DFT results

Q: What does rev-vdW-DF2 give for a single Cu adatom on α-cristobalite SiO2(101) with 4.9 Cl per nm² (adsorption only, no surface reaction) (remark: the same calculation in r2SCAN+rVV10 missed its lab check)?
A: The atomic binding energy to the surface, referenced to the atom in vacuum (positive if bound) is 0.19 eV.

Task: estimate the HSE06 on r2SCAN+rVV10 geometries result for a perovskite-type SrTiO3/CaHfO3 superlattice with (111) interfaces (Pc phase at zero stress, repeating sequence of 1 and 1 cation layers) (remark: not checked against measurements).
Answer: calculated E_gap 4.61 eV

Q: What does DFT-HSE06 give for wurtzite GaN with Mg on 37.5% of the cation sites and W on 12.5% of the cation sites (stress-free, one quasi-random Ga24Mg18W6N48 cell, single domain) (remark: not checked against measurements)?
A: The stiffness tensor element c11 is 244 GPa, the stiffness tensor element c12 is 104 GPa, the stiffness tensor element c13 is 79 GPa, the stiffness tensor element c33 is 177 GPa and the stiffness tensor element c44 is 69 GPa.

Task: estimate the RPBE//r2SCAN+rVV10 result for the etch step *MoO + *O → MoO2(g) (the Mo is an adatom, and takes O from the terrace) on Mo(110) with 8.0 O per nm² on its terrace (1.12 nm² cell) (remark: not checked against measurements; the initial surface has a lower form; the open-shell product is less sure).
Answer: reaction energy with the separated products as the final state 3.12 eV

Q: What does DFT-HSE06 give for an As dangling bond (backed by one Al, one Ga and one In) near the interface of Al2O3 on As-terminated In0.5Ga0.5As(001) (1.0 Å into the In0.5Ga0.5As from interface 2, the lower As-terminated (001) face of In0.5Ga0.5As against Al2O3, total charge 0, reaction: As-H + H2O → As-OH + H2) (remark: one path at one site in one model; an end point may not be fully relaxed; more than one step, with one saddle converged; the path dips below its start; not checked against measurements)?
A: The energy barrier from the initial state to the transition state is 1.19 eV.

Task: estimate the HSE06 on r2SCAN geometries result for a Zn atom (neighbours O at 1.88, 1.96 and 1.98 Å; nearest metal Zn at 2.74 Å; 2.07 Å from the defect) at an O vacancy (charge +1; the missing O was bonded to 1 Ga and 2 Zn; nearest metals Ga at 1.8 Å, Zn at 2.1 Å, Zn at 2.3 Å, Zn at 3.2 Å and Ga at 3.4 Å) in amorphous gallium zinc oxide with an atomic Ga:Zn ratio of 1:2 (remark: not checked against measurements; a learned potential made the glass; it may ionize in a larger cell; the isotropic part lacks core polarization; this form is never the stable one in HSE06).
Answer: isotropic ⁶⁷Zn hyperfine coupling constant 96.0 MHz, smallest-magnitude ⁶⁷Zn A-tensor principal component 91.0 MHz, principal ⁶⁷Zn hyperfine coupling constant of intermediate magnitude 92.0 MHz and principal ⁶⁷Zn hyperfine coupling constant of largest magnitude 106 MHz

Task: estimate the DFT-r2SCAN result for an Al substitutional on Y (Al_{Y}) in cubic yttria in Ia-3, no. 206 (lowest-energy configuration for each charge state) (remark: not checked against measurements).
Answer: (0/-) acceptor level above the valence band 4.52 eV, pressure coefficient of the (0/-1) transition level relative to the valence band maximum 21 meV/GPa and pressure coefficient of the (0/-1) transition level relative to the conduction band, as depth below the CBM 7 meV/GPa

Q: What does rev-vdW-DF2 give for O3(ads) on Ir(111) (1.2 CH3C5H4/nm² preadsorbed) (surface cell area 1.61 nm²) (remark: an adsorbed state may be short-lived; it may split as it lands)?
A: The nearest-neighbour O_ads–Ir_surf distance is 1.99 Å and the maximum O–O bond distance in the adsorbate is 1.48 Å.

Task: estimate the CCSD(T)//ωB97X-D3(BJ) result for H atom loss from gaseous H2CS to form HCS (remark: not checked against measurements).
Answer: bond cleavage energy at 0 K 3.90 eV

Task: estimate the RPBE result for Co_3 cluster adsorbed on Cu(111) (lowest-energy structure found, unreacted with the surface) (remark: the same calculation in r2SCAN+rVV10 missed its lab check; a cluster changed between flat and heaped in this method).
Answer: Eb/n relative to isolated adatoms (positive = attractive) 0.52 eV, energy to remove one atom from the cluster as an isolated adatom 0.98 eV, excess energy per atom relative to the bulk metal 1.43 eV and E_bind per atom, free-atom reference (positive = stable) 2.92 eV

Task: estimate the HSE06 at r2SCAN's lattice result for Se on Si's site next to interstitial H in diamond cubic Si in Fd-3m (charge +1, C3v symmetry).
Answer: d(H–Si) at the defect (64-atom host supercell, 1 k-point) 1.526 Å

Q: What does rev-vdW-DF2 give for the reaction SiHI* → SiH* + I* on Si-terminated Mo3Si(110)?
A: The stretched Si-I bond length in the TS geometry (bond breaking) is 2.92 Å, the abs(ν_imag) at the TS, rigid slab is 92 1/cm, the q_ads(TS), net Bader charge is -0.30 e and the E_ZPE(TS) − E_ZPE(IS) is -0.02 eV.

Q: What does binary-encounter-Bethe (BEB) theory on Hartree-Fock orbitals with an ωB97M-V threshold give for gaseous WH (name: tungsten monohydride) (remark: not checked against measurements; its ionization threshold is unsure; Hartree-Fock's electronic state may differ from DFT's)?
A: The σ_ion (total, electron impact, 50 eV) is 7.13 Å², the σ_ion (total, electron impact, 70 eV) is 7.05 Å², the σ_ion (total, electron impact, 100 eV) is 6.55 Å², the σ_ion (total, electron impact, 200 eV) is 4.95 Å², the σ_ion (total, electron impact, 500 eV) is 2.82 Å² and the σ_ion (total, electron impact, 1000 eV) is 1.69 Å².

Q: What does HSE06-D3(BJ)//r2SCAN+rVV10 give for the reaction CoCp(CO)2 → Co(C5H5)(CO)* + CO (CoCp(CO)2 = dicarbonyl(cyclopentadienyl)cobalt) on Cu2O(100) with 5.6 bridging OH per 100 Å² (model for the native oxide on copper) (1.43 nm² supercell) (remark: r2SCAN+rVV10 missed its lab check on barriers; a structure isn't fully relaxed)?
A: The activation energy from the adsorbed state is 1.40 eV and the transition-state energy referenced to the reactants at infinite separation is 0.55 eV.

Task: estimate the r2SCAN + Boltzmann transport result for S-adsorbed fcc Rh(111), 1 S atom per simulation cell (periodic surface cell of 100 Å²) (remark: this method missed its lab check).
Answer: complement of the specularity parameter, 1 - p (0 for specular scattering) 0.790, Δρ·d per surface, thick-film limit 4.10 μΩ cm nm, diffuse scattering cross section per defect 15.7 Å² and Δ(ρd) at 1 defect/nm², relative to the clean surface 0.81 μΩ cm nm

Task: estimate the PBE0-D3(BJ)//ωB97X-D3(BJ) result for gaseous AsF2Br (name: bromodifluoroarsine) (remark: not checked against measurements).
Answer: first adiabatic ionization energy 10.95 eV, EA_adiab 1.44 eV and VDE (anion) 3.55 eV

Task: estimate the scalar-relativistic r2SCAN result for an isolated pair of neutral Nb and Lu atoms (lowest electronic state found, spin-unrestricted).
Answer: mean-square total spin ⟨S²⟩ at a distance of 0.8 Å 0.00, mean-square total spin ⟨S²⟩ at a distance of 0.9 Å 2.01, mean-square total spin ⟨S²⟩ at a distance of 1 Å 2.01, mean-square total spin ⟨S²⟩ at a distance of 1.1 Å 2.01, mean-square total spin ⟨S²⟩ at a distance of 1.2 Å 2.01 and mean-square total spin ⟨S²⟩ at a distance of 1.3 Å 2.01

Task: estimate the r2SCAN + SOC + a Boltzmann size-effect model result for Zr2Al in I4/mcm, no. 140 (Fuchs–Sondheimer p = 0, no grain-boundary scattering, averaged over orientations) (remark: not checked against measurements; its bulk resistivity comes from a calculation that missed its lab check).
Answer: 295 K resistivity of a 5 nm-thick film 59.3 μΩ-cm, 295 K resistivity of a 10 nm-thick film 52.1 μΩ-cm, 295 K resistivity of a 20 nm-thick film 48.8 μΩ-cm and 295 K resistivity of a 50 nm-thick film 46.9 μΩ-cm

Q: What does DFT-HSE06 give for O at an interstitial site in amorphous In-Zn oxide (In:Zn = 1:5 at. ratio) (at a site where it rests at charge 0 as a peroxide ion, with O bonded to Zn at 1.99 Å, In at 2.21 Å, and O bonded to Zn at 2.03 Å, In at 2.20 Å, In at 2.47 Å) (remark: a learned potential made the glass; not checked against measurements, and a related check on crystals missed; the RPA puts such levels lower in energy; one site in one model)?
A: The (0/2-) transition level below the conduction band is 0.72 eV.

Task: estimate the optB88-vdW//rev-vdW-DF2 result for the reaction Mo((CH3)3CN)2(N(CH3)2)2(NH)* → Mo((CH3)3CN)2(N(CH3)2)(NH)* + N(CH3)2* on Mo/N-terminated β-Mo2N(001) (remark: the same calculation in rev-vdW-DF2 missed its lab check).
Answer: activation barrier relative to the adsorbed reactant 0.49 eV

Task: estimate the transition-state theory on optB88-vdW//r2SCAN+rVV10 result for tetrakis(dimethylamido)hafnium adsorbed on a full inhibitor layer of acetic acid (bound by AcOH → C2H3O2* + ½ H2; 7.6 per nm²), less one molecule per cell, on bare ruthenium(0001) (at a gas pressure of 10 Pa, in a 1.57 nm² simulation cell) (remark: not checked against measurements; with estimated vibrations).
Answer: log10 of the equilibrium fractional coverage by the intact molecule at 250 °C, ignoring reactions -8.5

Q: What does RPBE-D3(0) on r2SCAN+rVV10 geometries give for one F atom on free-standing monolayer h-BN with a divacancy (where the atom lands) (remark: bonds of the sheet break open)?
A: The net spin magnetic moment μs is 1 μ_B.

Task: estimate the LAK on r2SCAN geometries result for an O atom (bonded to 2 In and 1 Ga at 1.86 to 2.14 Å) in amorphous indium gallium oxide with an atomic In:Ga ratio of 3:1 (defect-free, melt-quenched sample 2) (remark: such values missed their lab check; a learned potential made the glass).
Answer: ¹⁷O NMR quadrupolar coupling parameter C_Q 4.34 MHz

Task: estimate the r2SCAN with half a core hole result for an O atom (neighbours Zn at 1.97 Å (which has 4 O), In at 2.09 Å (5 O), In at 2.20 Å (6 O), In at 2.20 Å (6 O)) in amorphous In-Ga-Zn-O (In:Ga:Zn = 10:1:1) (quenched, defect-free, sample ID 2, 1 eV broadening applied, energy calibrant: measured ZnO peak) (remark: not checked against measurements; a learned potential made the glass).
Answer: oxygen K-edge photoabsorption cross section at peak 1 of 2 1.21 Mb and oxygen K-edge photoabsorption cross section at peak 2 of 2 0.95 Mb

Q: What does transition-state theory with Eckart tunneling on ωB97M-V//ωB97X-D3(BJ) give for the gas-phase conversion of Ru(trimethylenemethane)(CO)2 to RuH(CH3O)(trimethylenemethane)(CO)2 by oxidative addition of CH3OH (tmm: trimethylenemethane) (remark: this method missed its lab check on rates; may be far slower at low pressure)?
A: The log10 of the fraction of collisions leading to reaction at 100 °C (high-pressure limit) is -19.0, the log10 of the fraction of collisions leading to reaction at 200 °C (high-pressure limit) is -16.2, the log10 of the fraction of collisions leading to reaction at 300 °C (high-pressure limit) is -14.3 and the log10 of the fraction of collisions leading to reaction at 400 °C (high-pressure limit) is -13.0.

Task: estimate the scalar-relativistic MP2 result for the bromine–iridium neutral-atom pair in isolation (state: lowest found, energy reference: free atoms) (remark: not checked against measurements).
Answer: potential energy of interaction with the atoms 0.5 Å apart 3176.5 eV, potential energy of interaction with the atoms 0.6 Å apart 1662.3 eV, potential energy of interaction with the atoms 0.7 Å apart 939.1 eV, potential energy of interaction with the atoms 0.8 Å apart 562.7 eV, potential energy of interaction with the atoms 0.9 Å apart 347.3 eV and potential energy of interaction with the atoms 1 Å apart 216.1 eV

Task: estimate the DFT-HSE06 result for P in an interstitial position (P_{i}) in polar orthorhombic zirconium dioxide (remark: a lower state may be missing; the guest may have taken a host atom's site; the host's gap may be too narrow; this method missed its lab check).
Answer: (+/3-) transition level above the valence band 3.88 eV and (+/3-) transition level below the conduction band 1.65 eV

Task: estimate the HSE06 ΔSCF on r2SCAN geometries result for an O atom (neighbours Ga at 1.92 Å (which has 4 O), Zn at 1.97 Å (4 O), Zn at 1.99 Å (4 O), Zn at 2.05 Å (4 O); 2.48 Å from the defect) at an O vacancy (charge +2; the missing O was bonded to 1 In and 3 Zn; nearest metals Zn at 2.0 Å, Zn at 2.0 Å, Zn at 2.3 Å, In at 2.4 Å and In at 3.3 Å) in amorphous In-Ga-Zn-O (In:Ga:Zn = 1:1:2) (remark: not checked against measurements; a learned potential made the glass; includes a lasting rearrangement of the glass; without the cell's charged background, about 0.2 eV higher per unit of positive charge).
Answer: O 1s core-level binding energy shift relative to the O average in the defect-free film 0.89 eV

Task: estimate the r2SCAN-D4//ωB97X-D3(BJ) result for InCl3 + Si2H6 → InHCl2 + SiH3SiH2Cl (gas-phase ligand exchange) (remark: not checked against measurements).
Answer: activation enthalpy at 298 K relative to the separated reactants on the singlet surface 58.8 kJ mol⁻¹

Task: estimate the HSE06 on r2SCAN+rVV10 geometries result for an m-HfO2 (100) slab in vacuum (P21/c, 6 cation layers) (under -3% biaxial strain, clean surfaces) (remark: not checked against measurements; the k-mesh can miss a band edge).
Answer: χ (bulk CBM, two-surface average) 2.56 eV

Q: What does HSE06-D3(BJ) on r2SCAN+rVV10 geometries give for an antiparallel bilayer of GaSe-type AlTe on InSe in AbbA AccA stacking (site order bottom to top, uppercase = anion, coherently strained layers) (remark: not checked against measurements; sensitive to the layer spacing, which this method didn't relax)?
A: The energy relative to AbbA BaaB stacking is 127.67 meV per unit cell.

Q: What does r2SCAN+rVV10 give for the reaction Si-CH3 + H2 → Si-H + CH4 of one molecule with one Si-CH3 bond in amorphous carbon-doped silicon oxide (SiCOH) with a methyl/Si molar ratio of one third (represented by Si30C10O55H30) (a single typical 1.83 Å bond between the attacked Si (bound to 3 O, 1 C) and the leaving C (bound to 3 H, 1 Si, angles to the bond 109°, 111°, 113°)) (remark: the glass is a bond-switching model; other bonds change too)?
A: The zero-point energy correction to the transition-state energy relative to the free gas and the empty glass is 0.14 eV.